{"compound": "tetragonal LiMgRbTe2", "space_group": "I-4m2, tetragonal", "method": "AM05", "C33 [GPa]": 27.81, "C44 [GPa]": 5.17, "ν (Hill average)": 0.274, "longitudinal sound velocity vl (polycrystalline) [km s⁻¹]": 2.757, "vt (polycrystal) [km s⁻¹]": 1.538, "Debye temperature from elastic constants [K]": 160.3}
{"compound": "monoclinic Sc8SeS5Te6", "space_group": "Pm, monoclinic", "method": "vdW-DF-cx", "remark": "doubtful: it includes the strain energy of another functional's geometry", "enthalpy of formation [eV atom⁻¹]": -1.65}
{"compound": "RuCo2NiPtAl5", "space_group": "Amm2", "method": "HSE", "computed VBM–CBM gap [eV]": 0.00}
{"compound": "CrPtF6", "space_group": "P-1", "system": "spins alternating (100) planes", "method": "GGA-PBEsol", "remark": "doubtful", "E − E(FM start) [meV per Cr atom]": 84.65}
{"compound": "cubic Ni7Zr4Ge6", "space_group": "Im-3m, cubic", "method": "PET-OMat-S (machine-learned potential)", "remark": "without LO-TO splitting", "top zone-centre optical mode [cm⁻¹]": 261}
{"compound": "rhombohedral VZrHfTe6", "space_group": "R3, rhombohedral", "method": "MACE-MPA-0 (machine-learned potential)", "remark": "doubtful: it includes the strain energy of another functional's geometry", "enthalpy of formation [eV atom⁻¹]": -0.66}
{"compound": "trigonal CoMoW", "space_group": "P3m1, trigonal", "method": "EAM (force field)", "remark": "without LO-TO splitting", "top zone-centre optical mode [cm⁻¹]": 225}
{"compound": "ZnPb3Se2Te2", "space_group": "R3m", "method": "GGA-PBEsol", "volume per atom [Å3/atom]": 28.2}
{"compound": "tetragonal Zr4HfN5", "space_group": "I4/mmm, tetragonal", "system": "under biaxial strain of +2.25% in the (110) plane", "method": "PET-OMat-S (machine-learned potential)", "volume per atom [Å3/atom]": 12.5}
{"compound": "MgCd3Hf4N8", "space_group": "C2", "method": "WC", "remark": "doubtful: it includes the strain energy of another functional's geometry", "enthalpy of formation [eV atom⁻¹]": -1.18}
{"compound": "cubic In2Ca6O", "space_group": "Fm-3m, cubic", "system": "under biaxial strain of +1% in the (110) plane", "method": "LDA", "computed VBM–CBM gap [eV]": 0.00}
{"compound": "AuIn", "space_group": "Pnma", "system": "+2.4% uniaxial strain along [100]", "experiment": "unstrained AuIn (phase not stated): band gap = 0 eV (a metal, no gap)", "method": "GGA-PBEsol", "computed VBM–CBM gap [eV]": 0.00}
{"compound": "C2H4Sb4", "space_group": "Cc", "method": "rVV10", "remark": "without LO-TO splitting", "top zone-centre optical mode [cm⁻¹]": 2945}
{"compound": "monoclinic Pd5Pt2Fe2", "space_group": "C2/m, monoclinic", "system": "AFM stacking of FM (110) layers", "method": "GGA-PBEsol", "computed VBM–CBM gap [eV]": 0.00}
{"compound": "Al2Ti2O7", "space_group": "C2/c", "system": "at 12 GPa", "method": "TM", "effective mass of electrons [m₀]": 1.84}
{"compound": "Mn3Co2Pt3Ni4", "space_group": "P2/m", "system": "+3.38% shear strain between [100] and [010]", "method": "vdW-DF2", "net magnetization [μ_B/atom]": 1.32}
{"compound": "D019 InTi3", "space_group": "P63/mmc, hexagonal", "method": "MACE-MPA-0 (machine-learned potential)", "enthalpy of formation [eV atom⁻¹]": -0.14}
{"compound": "monoclinic SnAlAuSe4", "space_group": "C2, monoclinic", "system": "ordered, space group C2", "method": "LDA", "enthalpy of formation [eV atom⁻¹]": -0.37}
{"compound": "PbMgSn3Se2Te3", "space_group": "Amm2", "system": "-0.5% biaxial strain in the (001) plane", "method": "PET-OMat-S (machine-learned potential)", "strain energy [meV atom⁻¹]": 0.496, "direction-averaged in-plane stress σip (positive for tension) [GPa]": -0.527}
{"compound": "monoclinic zirconium titanate", "space_group": "P2/c, monoclinic", "system": "under biaxial strain of -3% in the (010) plane", "method": "r²SCAN", "effective mass of electrons [m₀]": 2.17}
{"compound": "orthorhombic Hg3CdS2TeSe", "space_group": "Imm2, orthorhombic", "system": "Imm2 ordering, 50% unlike pairs", "method": "sX-LDA", "computed VBM–CBM gap [eV]": 0.00}
{"compound": "trigonal carbon ditelluride", "space_group": "P-3m1, trigonal", "method": "LDA", "density of states N(E) averaged over approximately EF ± 0.2 eV [states/eV per atom]": 0.623, "average electron speed at the Fermi level [10⁵ m/s]": 6.747}
{"compound": "orthorhombic Pd3Se2", "space_group": "Cmcm, orthorhombic", "method": "vdW-DF3-opt2", "volume per atom [Å3/atom]": 17.2}
{"compound": "brookite (titanium(IV) oxide)", "system": "+3.6% shear, axes [001] and [100]", "experiment": "unstrained TiO2 (anatase, I41/amd): electron mass = 1 m_e (smallest effective mass, slightly oxygen-deficient)", "method": "GFN1-xTB (tight binding)", "remark": "doubtful", "effective mass of electrons [m₀]": 2.86}